{"compound": "Al2Be3EuO7", "space_group": "P1", "method": "r²SCAN", "net spin moment [μ_B/atom]": 0.54}